First-principles data

| formula | symmetry | case | theory | remark | result |
|---|---|---|---|---|---|
| AgCu2Au | P3m1 | biaxially strained by +2.4% in the (10-10) plane, cell otherwise fixed | revPBE | - | density of states N(E) averaged over approximately E_F ± 0.2 eV 0.309 states/eV per atom; Fermi velocity averaged over the Fermi surface 10.98 10⁵ m/s; average of the two in-plane principal stresses (tension taken as positive) 4.734 GPa |
| CdInAlO4 | R3m | - | PBEsol | doubtful | static dielectric constant ε_0 10.5 |
| Y2Sc3N5 | R-3m | - | PBEsol | - | formation energy per atom -1.96 eV/atom |
| GaAlO3 | R32 | [11-20]–[1-100] shear strain: +3% | PBEsol | - | E_strained − E_unstrained 3.265 meV/atom; τ_shear 3.796 GPa |
| NiTa2 | Fm-3m | - | PBE | - | formation energy per atom 0.33 eV/atom |
| ordered Zn0.25Cd0.75Te | P-43m | -3.6% uniaxial deformation along [110] | MACE-MPA-0 (machine-learned potential) | - | frequency of the lowest Γ-point optical mode (negative values denote imaginary frequencies) 30.88 cm⁻¹ |
| NaHSeO4 | P2_1/c | +2.4% uniaxial deformation along [001] | r2SCAN | - | d_max from O to its first coordination shell 1.651 Å; mean ε_trans -0.677 % |
| SnTi5N8 | R-3m | - | PBE | - | electron effective mass m* 0.48 m₀ |
| CoNiGeSi | P21 | -1.2% uniaxial strain along [100] | PBE | - | cell parameter a 4.507 Å; b-axis length 4.601 Å; lattice parameter c 4.604 Å; mass density 7.597 g cm⁻³; average nearest-neighbor distance 2.345 Å; minimum first-shell distance around Co 2.310 Å |
| CoNiSn2 | Pmm2 | +2.4% uniaxial deformation along [100] | PBEsol | - | calculated band gap E_g 0.00 eV |
| In5ScN6 | R3 | at the lattice parameters of In5AlN6 | rSCAN | - | harmonic mean of the directional hole effective masses 0.433 m₀ |
| BaSrZr2O6 | P4/mmm | biaxially strained by +2.4% in the (001) plane | PBE0@PBE | - | calculated minimum direct band gap 5.953 eV |
| CdAlGaS4 | P2 | - | PBE | - | minimum first-shell distance around Cd 2.568 Å; d_max from Cd to its first coordination shell 2.570 Å |
| NaLi2Bi3S6 | C2/m | -1.5% biaxial strain in the (010) plane | PBE+D4 | - | electron effective mass m* 0.26 m₀ |
| Au2InGaO4 | C2/m | -2% uniaxial strain along [001] | PBEsol | - | density of states N(E) averaged over approximately E_F ± 0.2 eV 0.133 states/eV per atom; E_strained − E_unstrained 2.732 meV/atom; uniaxial stress σ (positive in tension) -3.150 GPa |
| HfZrC2 | P4/mmm | - | LDA (VWN) | - | calculated band gap E_g 0.00 eV |
| NiFe | R-3m | biaxially strained by +1.5% in the (0001) plane | PBEsol | - | out-of-plane strain ε_⊥ for the (0001) orientation -0.769 % |
| MoReTe4 | P-6m2 | - | PW91 | doubtful: it includes the strain energy of another functional's geometry | formation energy per atom 0.06 eV/atom |
| Na2TaNbO6 | P4/mmm | - | PBE0@PBE | - | calculated band gap E_g 4.31 eV |
| LuScAl2O6 | Imm2 | at the lattice parameters of LaScAl2O6 | PBEsol | - | average nearest-neighbor distance 1.970 Å; average Lu-site bond length (5 nearest neighbors) 2.261 Å |
| Sr6Y2V4O15 | C2 | - | PBE+U | - | maximum site-projected spin moment 1.860 Bohr magnetons |
| TiMoS4 | Pm | - | LDA | - | density of states N(E) averaged over approximately E_F ± 0.2 eV 0.586 states/eV per atom |
| SrGa2Se4 | Cccm | biaxially strained by -1.2% in the (010) plane | PBEsol | - | atomic volume 25.7 Å3/atom |
| Gd3Rh9Sn3Si2 | P-62m | - | PBE+U | - | magnetic moment 1.25 μB per atom |